Calculated properties

hybrid DFT (HSE06) run on hexagonal SrCuSb (P6_3/mmc, #194) finished: computed minimum direct band gap = 1.076 eV
DFT-LDA run on cubic UPt2In (Fm-3m, #225) (remark: not the ground state) finished: cell volume per atom = 18.8 Å^3/atom
hybrid DFT (HSE06) run on LaPo (Fm-3m) (remark: doubtful: it includes the strain energy of another functional's geometry) finished: ΔH_f = -1.48 eV atom⁻¹
WC run on orthorhombic Cu2CdGeS2Te2 (Ama2, #40), (100) biaxial strain, ε = +1.6% finished: electronic density of states near the Fermi level (within about 0.4 eV) = 0.170 states/eV per atom